At the r²SCAN level, an In atom (bonded to 5 O; 3.75 Å from the defect) at an O vacancy holding one H (charge +1; as H on metal; the missing O was bonded to 1 In and 3 Zn; nearest metals Zn at 1.9 Å, Zn at 2.3 Å, In at 2.6 Å, Zn at 2.9 Å and Ga at 3.2 Å) in amorphous InGaZnO4 (cooled at 270 K/ps) (remark: such values missed their lab check, which had only other elements; a learned potential made the glass; includes a lasting rearrangement of the glass) shows a ¹¹⁵In quadrupole coupling C_Q (eQV_zz/h) of -193 MHz and a η (EFG) of 0.66.